Computed values

crystal & symmetry & method & theoretical density [g/cm3] & E$_{hull}$ (compound itself excluded from the hull) [meV/atom] & energy of cohesion [eV atom⁻¹] \\
\hline
orthorhombic Rb$_{3}$LiGe$_{2}$Si$_{2}$ & Pnma & DFT (r2SCAN) & 3.04 & 9 & 2.85 \\